Calculated properties

Formula, Symmetry, System, Theory, Calculated band gap Eg [eV]
InAl2N3, I-4m2, on the lattice of GaAl2N3, r2SCAN, 2.8
rhombohedral AsSbSeTe₂, R3m, -, PBE, 0.3
orthorhombic ordered Hf₀.₅Ti₀.₅Si₂, Amm2, (001)-plane biaxial strain: -1.5%, WC, 0.0
Au2AsPO8, C2, -, r2SCAN, 2.0